## Dy₂Al (Pnma, #62)
r²SCAN results
average volume per atom: 26.1 Å^3/atom

## CuAg₆ (I4/mmm, #139)
r²SCAN results
bulk elastic modulus: 109 GPa

## Li₄ZnReO₆ (C2, #5)
HSE06 results
theoretical bandgap: 1.62 eV

## HfTi₂Mn₉ (C2/m, #12)
r²SCAN results
DOS at E_F with SOC: 0.58 per eV per atom
E_coh (SOC): 3.73 eV/atom

## RbTl(CO₃)₂ (C2/c, #15)
r²SCAN shifted to the HSE06 gap results
static refractive index n(0): 1.76
ε_∞: 3.10
refractive index at 589 nm: 1.80
static electronic birefringence: 0.149
Δn(589 nm): 0.163
Abbe number V_d: 22

## EuAl4 (I4/mmm)
r²SCAN results
Eu 5d PDOS per atom integrated over occupied states: 1.8
occupied Eu 5d band centre relative to E_F: -2.97 eV
Eu 4f PDOS per atom integrated over occupied states: 6.8
occupied Eu 4f band centre relative to E_F: -0.61 eV
Al 3p PDOS per atom integrated over occupied states: 2.1
occupied Al 3p band centre relative to E_F: -3.45 eV

## elpasolite Cs2NaLaF6 (Fm-3m)
r²SCAN results
convex hull distance ΔE_hull: 21 meV per atom
cohesive energy: 4.70 eV/atom
ρ_calc: 4.55 g/cm³

## Li₂IrCuH₆ (P3̄m1, #164), 193Ir Mössbauer spectrum
r²SCAN results
Ir Mössbauer shift δ (w.r.t. Ir metal): 0.42 mm/s

## Cs2NpSnTe4 (P2/m)
r²SCAN+rVV10 results
Cs 5p PDOS per atom integrated over occupied states: 6.0
VBM-referenced center of mass of the occupied Cs 5p partial DOS: -9.11 eV
Np 6d PDOS per atom integrated over occupied states: 2.3
Np 5f PDOS per atom integrated over occupied states: 4.0
VBM-referenced center of mass of the occupied Np 5f partial DOS: -1.28 eV
Sn 5s PDOS per atom integrated over occupied states: 1.9

## YWB₄ (Pbam, #55)
r²SCAN results
C11: 507 GPa
C12: 88.3 GPa
C13: 102 GPa
C22: 503 GPa
C23: 111 GPa
C33: 448 GPa

## PdAsSe (P2₁3, #198)
r²SCAN results
ratio of absorption cross-section to particle volume for a small sphere suspended in water at wavelengths of 400 to 700 nm: 13 μm²/μm³
ratio of absorption cross-section to particle volume for a small sphere suspended in water at wavelengths of 700 to 1350 nm: 7.1 μm²/μm³

## Cd₅Ga₂Se₈ (I4̄m2, #119)
r²SCAN+rVV10 results
average electron effective mass: 0.14 m_0

## CsAcPdO3 (C2/m)
r²SCAN results
average volume per atom: 18.9 Å^3/atom

## KAgSn₂Cl₆ (P1, #1)
r²SCAN+rVV10 results
energy offset between the first and second valence bands: 0.34 eV

## C₉H₃FMn₂O₆ (C2/c, #15)
r²SCAN+rVV10 results
largest sphere-integrated spin magnetic moment: 4.09 μB
avg. spin splitting (VBM − 1 eV to VBM): 0.018 eV
avg. spin splitting (CBM to CBM + 1 eV): 0.014 eV
E(best non-AM order) − E(best AM order): 0.0 meV per magnetic atom

## SrMn(BO₃)₂ (R3̄, #148)
r²SCAN+U results
net magnetic moment μ: 0.00 μB/atom

## Mn₂TiAl (Fm3̄m, #225)
r²SCAN results
minimum manganese–aluminum bond distance d_min: 2.59 angstrom
minimum manganese–titanium bond distance d_min: 2.59 angstrom

## Rb₂CdO₂ (Pbcn, #60)
r²SCAN results
electron mass parallel to the c-axis: 0.35 m_0
electron effective mass along the b axis: 0.39 m_0
electron effective mass m_e* along the a direction: 0.45 m_0

## HfPdAu (C2/m)
r²SCAN results
ε′(633 nm): 11
dielectric loss factor ε″ at 633 nm wavelength: 8.4

## Sc₆Co₂Rh (Immm, #71)
r²SCAN results
average volume per atom: 18.8 Å^3/atom

## RbPbMoO5 (C2/c)
r²SCAN results
⟨V_Bader⟩(Rb): 26.7 Å3
⟨V_Bader⟩(Pb): 18.8 Å3
⟨V_Bader⟩(Mo): 11.6 Å3
⟨V_Bader⟩(O): 18.8 Å3

## YSc2RhPd2Sn3 (Amm2)
r²SCAN results
dip position in the reflection spectrum: 440 nm
reflectance R(λ_dip): 46 %

## Ni₅P₆TeO₂₄ (R3, #146)
r²SCAN+U results
electron mass m* in the basal (ab) plane: 3.4 m_0

## HfTi₂Ni₃PdAs₄ (Pm, #6)
r²SCAN results
Pd 4d PDOS per atom integrated over occupied states: 9.1
occupied Pd 4d band centre relative to E_F: -3.95 eV
As 4s PDOS per atom integrated over occupied states: 1.6
occupied As 4s band centre relative to E_F: -12.33 eV
As 4p PDOS per atom integrated over occupied states: 3.8
occupied As 4p band centre relative to E_F: -4.50 eV